PBEsol on HSE06 geometries run on monoclinic HfO₂ (space group P2₁/c), substitutional Sr on the Hf site next to interstitial Li, charge 0, spin 1/2, about C1 symmetry, nucleus: O with 1 O at 2.11 Å and 4 Hf at 2.17 to 2.70 Å, with the most spin (remark: this charge is never the stable one) finished: isotropic ¹⁷O hyperfine constant A_iso = -57.0 MHz, anisotropic ¹⁷O hyperfine coupling constant b (A∥ = a + 2b) = -75.5 MHz, oxygen-17 quadrupole coupling constant (QCC) = -6.84 MHz, N↑ − N↓ in the atom's Voronoi cell = 0.475 electrons
r2SCAN on HSE06 geometries run on alpha-Al2O3 (space group R-3c), Hf on Al's site next to a vacancy of Al, charge +2, spin 2, about C1 symmetry, nucleus: O with 3 Al at 1.90 to 2.05 Å, 2.84 Å from the atom with the most spin (remark: the ground state is unsure; in a test radical the isotropic part was over 25% off the all-electron value) finished: isotropic ¹⁷O hyperfine constant A_iso = -23.7 MHz, anisotropic ¹⁷O hyperfine coupling constant b (A∥ = a + 2b) = -27.5 MHz
r2SCAN on HSE06 geometries run on monoclinic ZrO2 (space group P21/c), Ru on Zr's site, charge -3, spin 1/2, about C1 symmetry, nucleus: O with 2 Zr at 1.92 to 2.00 Å, 2.89 Å from the atom with the most spin (remark: this charge is never the stable one; in a test radical the isotropic part was over 25% off the all-electron value) finished: isotropic ¹⁷O hyperfine constant A_iso = -2.30 MHz, anisotropic ¹⁷O hyperfine coupling constant b (A∥ = a + 2b) = -0.64 MHz